According to GGA-PBE, SiGe in P3m1 has a shear modulus (VRH average) of 54.93 GPa, a polycrystalline Young's modulus (Hill) of 132.4 GPa, a stiffness matrix element C11 of 155.3 GPa, a stiffness matrix element C12 of 41.36 GPa and a stiffness matrix element C13 of 27.45 GPa.